Formula & Symmetry & System & Method & Remark & Result \\
\hline
amorphous In-Ga-Zn oxide (In:Ga:Zn = 2:2:1) & - & Ga atom (bonded to 4 O at 1.81 to 1.96 Å), defect-free, quenched sample 2 & LAK on r2SCAN geometries & such values missed their lab check; a learned potential made the glass & nuclear quadrupole coupling constant C_Q of ⁷¹Ga 23.0 MHz \\
Σ21 (4-21)[11-2] symmetric tilt grain boundary in rock-salt HfN & - & - & RPBE & not checked against measurements & work of separation 2.24 J/m2 \\
am-SiO$_2$ with a surface OH concentration of 4.1 per nm² & - & Ru atom (in a molecule with no bond to the surface; bonded to 10 C) of intact adsorbed (2,4-dimethylpentadienyl)(ethylcyclopentadienyl)ruthenium, surface coverage 0.69 nm⁻² & r2SCAN+rVV10 & one small patch, and a learned potential made the glass; the surface is metastable, as it has a lower form & distance from Ru to its nearest bonded C neighbour 2.17 Å; max. Ru-C bond distance 2.24 Å; z − z(top heavy atom of the adsorbate-free surface) 1.4 Å \\
gaseous Zn(EtCp)2⁻ & - & doublet, rearranged, anion of: bis(ethylcyclopentadienyl)zinc & ωB97X-D3(BJ) & - & shortest zinc–carbon distance 2.166 Å \\
O(2×2)/Ru(0001) surface with hcp-site O at 1/4 ML coverage & - & surface Ru atom (bonded to 9 Ru, and to Cl of the adsorbate; 1.2 Å below the adsorbate-free surface's top heavy atom; one of 4 alike) beside reacted SnCl4 (split into Cl3Sn (on O and Ru) and Cl (on Ru)), surface coverage 0.99 nm⁻² & r2SCAN+rVV10 & other products may be lower & smallest bond length d(Ru–Ru) 2.58 Å; upper end of the Ru–Ru bond-length range 2.73 Å; d(Ru–Cl_ads) 2.46 Å \\
amorphous In-Ga-Zn oxide (In:Ga:Zn = 5:1:6) & - & In atom (neighbours O at 2.07, 2.08 and 2.10 Å; H at 1.71 Å; nearest metal In at 3.15 Å; 1.71 Å from the defect) at an O vacancy holding one H (charge +1; as H on metal; the missing O was bonded to 4 In; nearest metals In at 1.9 Å, In at 2.3 Å, In at 2.3 Å, In at 2.4 Å and In at 3.8 Å) & r²SCAN & not checked against measurements; a learned potential made the glass; without the cell's charged background, about 0.2 eV higher per unit of positive charge; with the core hole its sign may differ & initial-state ΔBE(In 1s) vs. the In mean in the defect-free film 0.54 eV; In 1s binding energy shift in the initial-state approximation, relative to the same atom without the defect 0.52 eV \\
the reaction CCC* → C2* + C* on Rh(111) & - & - & RPBE//rev-vdW-DF2 & not checked against measurements & ΔE$_{rxn}$ (species adsorbed separately) -0.21 eV \\
O vacancy in the near-interface region of a SiO$_2$/Si$_3$N$_4$ heterostructure & - & z = 5.1 Å into a-SiO$_2$ (z = 0 at interface 1), bonding neighbors: 2 Si & HSE & one site in one model; shallow levels aren't counted; includes a wider rearrangement of the stack & stable charge state at the a-Si$_3$N$_4$ VBM 2 e; q(E$_F$ = E$_{CBM}$), a-Si$_3$N$_4$ 0.00 e \\
the reaction SiH2Cl2* → SiHCl2* + H* on Ni/Si-terminated NiSi(111) precovered with 1.9 acac per nm² & - & 1.54 nm² cell, acac: acetylacetonate & RPBE//rev-vdW-DF2 & the reactant is unbound in this method, so this means little & activation energy from the adsorbed reactant 0.04 eV \\
Ba5Al5Pb & P-6m2 & r2SCAN structure & r2SCAN + Boltzmann transport with a constant mean free path & this method missed its lab check & Hall carrier density at 295 K from the absolute value of the average Hall coefficient 0.849 ×10²² cm⁻³; Hall mobility at 295 K normalized to a 1 nm mean free path 1.58 cm² V⁻¹ s⁻¹ \\
Cl_O in amorphous Ga-Zn oxide (Ga:Zn = 1:5) & - & - & DD-PBE0 & a learned potential made the glass; not checked against measurements & O vacancy filling energy standard deviation across sites (½Cl$_2$ as the source, initial charge 0, final charge +1, Fermi energy at the CBM) 0.60 eV; O vacancy filling energy standard deviation across sites (½Cl$_2$ as the source, initial charge +2, final charge +1, Fermi energy at the CBM) 0.61 eV \\
In-Ga-Zn oxide (amorphous, 3:1:1 metal atomic ratio) & - & O atom (neighbours Zn at 1.93 Å (which has 4 O), Zn at 1.94 Å (4 O), Zn at 1.96 Å (4 O), In at 2.09 Å (5 O); 2.98 Å from the defect) at an O vacancy (charge +2; the missing O was bonded to 2 In and 2 Zn; nearest metals Zn at 2.2 Å, Zn at 2.7 Å, In at 2.9 Å, Ga at 3.1 Å and Ga at 3.1 Å) & r²SCAN & not checked against measurements; a learned potential made the glass; without the cell's charged background, about 0.2 eV higher per unit of positive charge; with the core hole its sign may differ & initial-state ΔBE(O 1s) vs. the O mean in the defect-free film 0.36 eV; O 1s binding energy shift in the initial-state approximation, relative to the same atom without the defect 0.47 eV \\